Simulation summary

| Crystal | Method | Remark | Mo-Si distance (new bond in the first product) [Å] | Mo-Si Mayer bond order (new bond in the first product) | Hirshfeld charge on the Mo in the first product [e] |
|---|---|---|---|---|---|
| the gas-phase silylation MoO2Br2 + SiHCl3 → MoO2(SiCl3)Br + HBr | ωB97X-D3(BJ) | a species has a lower, rearranged form | 2.53 | 0.89 | 0.74 |